DFT results

r2SCAN molecular dynamics predicts that the recoil ejection of SiH from the surface of H-terminated Si0.5Ge0.5(100)-(2×1) (one H per dimer atom) (kick along the outward normal to the group SiH as a whole, which has 2 Si-Ge and 1 Si-Si bonds to the surface and whose Si lies 1.50 Å below the highest atom, 1.22 nm² cell at 0 K) (remark: not checked against measurements) has an outward translational energy of desorbed SiH (estimated, 8.925 eV recoil) of 0.27 eV, an outward translational energy of desorbed SiH (estimated, 9.195 eV recoil) of 0.95 eV and an outward translational energy of desorbed SiH (estimated, 9.761 eV recoil) of 1.66 eV.